Calculated properties

Task: estimate the MACE-MPA-0 (machine-learned potential) result for Ti₃HfSi₄ (Pm, no. 6) (-2.4% uniaxial strain along [001]).
Answer: volume per atom 15.3 Å3/atom